Calculated properties

1. rhodium replacing one aluminum atom in the outermost layer of the (110) surface of NiAl terminated by aluminum and nickel: rev-vdW-DF2 vertical position of Rh above the clean surface's outermost atoms -0.09 Å, displacement Δr of Rh from its nominal lattice site 0.09 Å, nearest Rh–Ni separation 2.56 Å, nearest Rh–Al separation 2.71 Å, net Bader charge of Rh -0.71 e, maximum host-atom displacement 0.17 Å
2. one Rh atom filling a single Al vacancy 2.2 Å beneath the Al/Ir-terminated (110) facet of IrAl: rev-vdW-DF2 vertical position of Rh above the clean surface's outermost atoms -2.21 Å, displacement Δr of Rh from its nominal lattice site 0.04 Å, nearest Rh–Ir separation 2.56 Å, nearest Rh–Al separation 2.97 Å, net Bader charge of Rh -0.06 e, maximum host-atom displacement 0.10 Å
3. substitutional Rh at the Mo site 5.0 Å below the Si-terminated (112) surface of tetragonal MoSi2: rev-vdW-DF2 vertical position of Rh above the clean surface's outermost atoms -5.03 Å, displacement Δr of Rh from its nominal lattice site 0.01 Å, nearest Rh–Si separation 2.61 Å, nearest Rh–Mo separation 3.15 Å, net Bader charge of Rh -0.73 e, maximum host-atom displacement 0.17 Å
4. Rh in place of one Ru atom 4.3 Å below the Al-terminated RuAl(100) surface: rev-vdW-DF2 vertical position of Rh above the clean surface's outermost atoms -4.30 Å, displacement Δr of Rh from its nominal lattice site 0.00 Å, nearest Rh–Al separation 2.59 Å, nearest Rh–Ru separation 2.98 Å, net Bader charge of Rh -1.87 e, maximum host-atom displacement 0.02 Å
5. one Rh atom filling a single Ni vacancy 4.0 Å beneath the Ni/Si-terminated (111) facet of NiSi, axes b < a < c: rev-vdW-DF2 vertical position of Rh above the clean surface's outermost atoms -3.94 Å, displacement Δr of Rh from its nominal lattice site 0.04 Å, nearest Rh–Si separation 2.34 Å, nearest Rh–Ni separation 2.70 Å, net Bader charge of Rh -1.12 e, maximum host-atom displacement 0.09 Å